Calculated properties

Within transition-state theory on optB88-vdW//r2SCAN+rVV10, the reaction O-[C4H12NSi]* + HfCp(NMe2)3 → O-Hf(C5H5)(NMe2)2* + [C4H12NSi]NMe2 (HfCp(NMe2)3 = (cyclopentadienyl)tris(dimethylamido)hafnium) at a full inhibitor layer of bis(dimethylamino)dimethylsilane (bound by SiMe2(NMe2)2 + H* → SiC4H12N* + C2H7N; 2.1 per nm²), less one molecule per cell, on a-SiO2 slab with 4.1 surface OH per nm² (A = 1.45 nm², P = 10 Pa) (remark: not checked against measurements; one patch of a glass that a learned potential made; the reference layer relaxed to a lower form; the slab has a lower form; with estimated vibrations) is found to have a log10(r_net / s⁻¹) per site at 150 °C, competing reactions neglected of -16.0, a log10(r_net / s⁻¹) per site at 250 °C, competing reactions neglected of -13.5 and a log10(r_net / s⁻¹) per site at 350 °C, competing reactions neglected of -11.8.
Within ωB97M-V//ωB97X-D3(BJ), removal of one neutral OH fragment from the free RhO(OH)2⁻ ion to leave RhO(OH)⁻ (remark: not checked against measurements; unsure, as CCSD(T) disagrees; a ground state's spin is unsure) is found to have a reaction energy for dissociation at 0 K of 2.72 eV.
Within PBEsol, TiO2 in the rutile structure with Y on 1 of the Ti sites and H on 1 of the interstitial sites in 8 formula units (lowest-energy configuration found, zero stress, space group P1) (remark: not checked against measurements) is found to have a lowest zone-center optical phonon frequency of the 25-atom cell without LO-TO splitting of 51 cm⁻¹ and a frequency of the hardest optical Γ mode in the 25-atom cell with no LO-TO correction of 3300 cm⁻¹.
Sn_W defect in a free-standing 2H-WSe2 monolayer was studied in HSE06 (remark: such values missed their lab check), where its transition level ε(-/2-) measured from the VBM equals 1.90 eV, its transition level ε(-/2-) measured down from the CBM equals 0.17 eV and its charge-state transition energy E(-1/-2) on the absolute vacuum scale equals -3.57 eV.
Within PBEsol on r2SCAN geometries, one impact of a neutral 50 eV Ar atom on fluorinated (-111) surface of monoclinic HfO2 with 18.3 fluorine atoms per square nanometer (incident along the normal, on a line that passes 1.14 Å from F 1.0 Å above the top and 1.30 Å from Hf 0.5 Å below the top, slab at 0 K, at the moment of the greatest force on the projectile) (remark: not checked against measurements; one trajectory, not a mean) is found to have a potential energy referenced to the undisturbed surface and a distant projectile of 20.70 eV.
An F atom (in a molecule with no bond to the surface; bonded to H; donating an H bond to O) of intact adsorbed HF on clean a-InGaZnO4 slab (adsorbed at a surface density of 0.86 × 10¹⁴ per cm²) was studied in r2SCAN on r2SCAN+rVV10 geometries (remark: one small patch, and a learned potential made the glass; at best metastable, as a reacted form is lower), where its F Bader charge (ground state) equals -0.80 e, its Bader charge on core-ionised F, counting the hole's positive charge equals -0.03 e and its number of electrons gained by the adsorbate on core-hole formation from Bader analysis, which overestimates the charge transfer equals 0.23.
Within RPBE ΔSCF on r2SCAN+rVV10 geometries, an O atom (bonded to Ru, and to Si and Ti of the surface; one of 2 alike) of intact adsorbed RuO4 on bare C54-TiSi2(001) (coverage 0.64 per nm²) (remark: its lab check passed, but had no case like this; the thin slab distorts; the surface is metastable, as it has a lower form; partly dissociated, with a bond stretched by over 18%; at best metastable, as a reacted form is lower; a bond of the surface opens) is found to have a BE(O 1s) relative to the Fermi edge with single-line experimental calibration of 530.31 eV.
Within PBEsol, Sn on Si's site in α-MoSi2 (I4/mmm) (remark: not checked against measurements) is found to have a change in defect formation energy at -1.5% volumetric strain under hydrostatic deformation of 188 meV, a change in defect formation energy at +1.5% volumetric strain under hydrostatic deformation of -181 meV, an E_f(ε) − E_f(0) for biaxial strain ε = -2% in the (001) plane of 365 meV, an E_f(ε) − E_f(0) for biaxial strain ε = +2% in the (001) plane of -328 meV, a ΔE^f (σ ∥ [100], ε = -1%) of 64 meV and a ΔE^f (σ ∥ [100], ε = +1%) of -64 meV.